{"compound": "Ru₅₄Al₃₆N₁₀ with an amorphous structure", "system": "melt-quenched", "method": "r2SCAN on PBEsol geometries", "remark": "a learned potential made the glass", "total DOS per atom at the Fermi energy [states/(eV atom)]": 0.64}
{"compound": "Mg1 O1", "space_group": "Fm3̄m", "system": "nearest-neighbor Ti_Mg–N_O pair, charge +1", "method": "r2SCAN meta-GGA", "remark": "such values missed their lab check, which had only other elements", "initial-state Mg 2p BE shift vs. the perfect crystal (avg. of 4 atoms, 2.4 Å from defect center) [eV]": 0.34, "defect-induced change in the 2p binding energy of one magnesium atom 3.1 Å from the center of the defect (initial-state model, relative to the perfect crystal) [eV]": 0.34, "initial-state Mg 2p BE shift vs. the perfect crystal (avg. of 3 atoms, 3.2 Å from defect center) [eV]": 0.49}
{"compound": "alpha-TeO₂", "space_group": "P4₁2₁2", "system": "Kᵢ", "method": "HSE06 hybrid DFT", "remark": "this charge state isn't settled", "shortest K–O bond length, q = +1 [angstrom]": 2.39, "shortest K–O bond length, q = 0 [angstrom]": 2.41, "shortest K–O bond length, q = -1 [angstrom]": 2.48}
{"compound": "Ir1 Si1", "space_group": "Pnma", "system": "free-standing [010] nanowire (d = 1.33 nm), 32 atoms per repeat, as Ir16Si16", "method": "RPBE on rescaled r2SCAN geometries", "remark": "not checked against measurements", "formation energy per atom relative to the parent bulk crystal at 0 K [eV atom⁻¹]": 0.549, "excess energy normalized by the nominal surface area at 0 K [J/m²]": 2.03}
{"compound": "Al1 Ir1", "space_group": "Pm3̄m", "system": "antimony diffusion via vacancies, on Al's site, paired with a vacancy of Al", "method": "r2SCAN meta-GGA", "remark": "not checked against measurements; the ideal crystal is unstable in this method; an upper bound; activation energies built on it missed their lab check", "3D migration barrier [eV]": 2.22, "E_saddle,max (solute hops) − E_min (solute–vacancy pair) [eV]": 1.93}
{"compound": "Zn(C2H5)2 adsorbed on Mo(110) precovered with 8.0 Cl per nm²", "system": "1.12 nm² cell", "method": "r2SCAN+rVV10//rev-vdW-DF2", "remark": "a rough estimate, and no saddle", "ΔE_pen of the molecule through the layer, relative to the free gas-phase molecule [eV]": 0.10}
{"compound": "MoCl₅ adsorption on GaN(0001) covered by OH on 0.75 and H₂O on 0.25 of the top Ga atoms", "system": "coverage 0.95 per nm², intact", "method": "rev-vdW-DF2//r2SCAN+rVV10", "remark": "not checked against measurements; the slab has an unscreened polarization field; the surface is metastable, as it has a lower form; at best metastable, as a reacted form is lower in r2SCAN+rVV10; a bond of the surface opens", "adsorption energy E_ads (negative = exothermic) [eV]": -1.55}
{"compound": "hydroxylated α-Al₂O₃(0001), with 5.1 terminal OH and 5.1 bridging OH per nm²", "system": "reaction O-H* + GaMe3 → O-GaMe2* + CH4 (first ligand exchange), 1.37 nm² cell", "method": "r2SCAN+rVV10", "remark": "this method missed its lab check on barriers; includes a rearrangement after desorption", "largest energy rise from any state to any later state along the reaction coordinate, including product desorption [eV]": 0.74}
{"compound": "ferroelectric orthorhombic HfO₂", "system": "nearest-neighbor La_Hf–La_Hf pair, charge -1, spin 1/2, about C1 symmetry, nucleus: Hf with 7 O at 1.99 to 2.23 Å, 2.2 Å from the atom with the most spin", "method": "DD-PBE0 on HSE06 geometries", "remark": "this charge is never the stable one; the defect's images may have set the spin's place; the electron may be partly the host's own", "spin density integrated over the atom's Voronoi cell [electrons]": -0.017}
{"compound": "Ga7AlAs8", "space_group": "F-43m", "system": "Ti on Al's site, an ordered alloy", "method": "r2SCAN with HSE06 band edges", "remark": "this method missed its lab check on levels", "ZPL position for electron capture by a center of charge +1 [eV]": 0.87, "d_FC (electron capture, initial charge state +1) [eV]": 0.08, "spectral width of the emission at T = 300 K (e⁻ capture, initial q = +1) [eV]": 0.15}
{"compound": "amorphous In-Ga-Zn oxide (In:Ga:Zn = 3:1:1)", "system": "O atom (bonded to 3 In; 3.05 Å from the defect) at an O vacancy holding one H (charge +1; as H on metal; the missing O was bonded to 4 In; nearest metals In at 2.1 Å, In at 2.3 Å, In at 2.3 Å, In at 2.5 Å and In at 3.1 Å)", "method": "LAK on r2SCAN geometries", "remark": "such values missed their lab check; a learned potential made the glass", "nuclear quadrupole coupling constant C_Q of ¹⁷O [MHz]": 3.83}
{"compound": "TaC", "space_group": "Fm-3m", "system": "free-standing 1.16 nm thick (111) film, 9 atomic layers, both faces Ta-terminated", "method": "r2SCAN meta-GGA", "remark": "this method missed its lab check on elements' work functions", "work function [eV]": 4.80}
{"compound": "a regular Si-O bond near the interface of amorphous HfO2 on amorphous SiO2", "system": "1.3 Å into the amorphous SiO2 from interface 1, total charge 0, reaction: among the atoms of Si-O + NH3, a step that breaks Hf-O, Hf-O, Si-O, Si-N and N-H and forms Si-N and O-H", "method": "r2SCAN+rVV10 + transition-state theory with a kT/h prefactor", "remark": "one path at one site in one model; a more direct path may be much lower; may include a change elsewhere in the stack; not checked against measurements", "common logarithm of the forward rate coefficient in s⁻¹, with zero-point correction, at 125 °C": -4.5, "common logarithm of the forward rate coefficient in s⁻¹, with zero-point correction, at 400 °C": 2.8, "zero-point-corrected log10 of the reverse reaction rate in s⁻¹ at 125 °C": 1.3, "zero-point-corrected log10 of the reverse reaction rate in s⁻¹ at 400 °C": 6.3}
{"compound": "amorphous oxide with a metal composition of In:Ga:Zn = 5:1:6", "system": "O atom (bonded to 1 In and 3 Zn; 3.20 Å from the defect) at interstitial H (charge +1; as a hydroxyl; nearest metals Zn at 2.4 Å, In at 2.5 Å, In at 2.6 Å, In at 2.7 Å and In at 3.0 Å)", "method": "r2SCAN meta-GGA", "remark": "not checked against measurements; a learned potential made the glass; the structure isn't a minimum in HSE06; without the cell's charged background, about 0.2 eV higher per unit of positive charge; with the core hole its sign may differ", "initial-state O 1s core-level shift (CLS) from the mean O binding energy in the defect-free film [eV]": -0.08, "O 1s BE shift (initial state only, same atom, defective minus pristine) [eV]": 0.17}
{"compound": "α-AlF3(11-20)", "system": "ligand transfer F* + AlCl(CH3)2 → Cl* + AlF(CH3)2, which hands Cl to a top Al atom (originally bonded to 5 F), 1.39 nm² cell", "method": "transition-state theory on rev-vdW-DF2//r2SCAN+rVV10", "remark": "r2SCAN+rVV10 missed its lab check on barriers; a higher saddle may lie on the way; a lower path may exist; the products lie above the transition state", "log10 k (k in s⁻¹) at 150 °C, starting from the adsorbed state": 10.0, "log10 k (k in s⁻¹) at 250 °C, starting from the adsorbed state": 10.5, "log10 k (k in s⁻¹) at 350 °C, starting from the adsorbed state": 10.7}
{"compound": "added La atom in a-SnO₂", "system": "charge +3, Fermi level at mid-gap, mean over cells' lowest sites", "method": "r2SCAN+rVV10 on r2SCAN geometries", "remark": "not checked against measurements; a learned potential made the glass", "dissolution energy relative to bulk La [eV]": -10.15, "solution energy referenced to the isolated La atom [eV]": -14.36}